First-principles data

We ran r²SCAN on the (110) surface plane of Cr₃Ga in Pm3̄n, No. 223 (outermost layer 2 Ga, subsurface 2 Cr and, on the other side, outermost layer 2 Cr, subsurface Cr) and found that its mean surface energy is 1.89 J/m² and its mean tensile surface stress averaged over directions is 0.8 N/m.
We ran r²SCAN on the (011) surface of Ge(TeO3)2 in P21/c (ending in O over Te and O) and found that its filled surface states above valence top is 0.26 eV, its empty surface states below conduction bottom is 0.18 eV and its tensile surface stress averaged over directions is 0.8 N/m.
We ran r2SCAN+rVV10 on the (401̄) surface plane of 1T'-TaTe₂ in C2/m, No. 12 (outermost layer Te, subsurface Te, TaTe and Ta) and found that its tensile surface stress averaged over directions is 0.4 N/m.
We ran r²SCAN on potassium interstitial migration in bixbyite Y₂O₃ (charge state +1) (remark: this method missed its lab check) and found that its migration barrier (in all three dimensions) is 1.57 eV.
We ran r²SCAN on the (101) surface plane of alpha-MoB (outermost layer Mo, subsurface B and Mo) and found that its tensile surface stress averaged over directions is 3.9 N/m.
Experiment gives GeTe (R3m) an electron affinity of 4.2 eV (2e+20 carriers per cm³, from Al-Al2O3-GeTe junction, tunnelling). We ran HSE06 on the (110) surface plane of beta-GeTe (outermost layer GeTe, subsurface GeTe, from the bulk band edges) and found that its electron affinity is 3.91 eV.
We ran r2SCAN+rVV10 with HSE06 band edges on an oxygen-on-arsenic substitution in Al₄Sb₃As in P4̄3m, No. 215 (optimal growth conditions for forming the defect) (remark: further charges may be stable) and found that its formation energy with Fermi level in mid gap is 3.33 eV.
We ran r2SCAN with HSE06 band edges on a silicon-on-vanadium substitution in InVO₄ in Cmcm, No. 63 (remark: further charges may be stable) and found that its unpaired electrons (charge 0) is 1 and its unpaired electrons (charge -1) is 0.00.